First-principles data

Al3SbO6 (C2/m, No. 12); r²SCAN+rVV10; atomic volume: 11.5 A^3/atom